[PBEsol] Pt₂CuAl in P4/mmm, under uniaxial strain of +1.2% in the [001] direction: lowest optical phonon at the zone centre (negative if imaginary) = 95.77 cm⁻¹
[PBE] WPdSi in Pnma, +2% biaxial strain in the (001) plane, other dimensions held: calculated band gap = 0.00 eV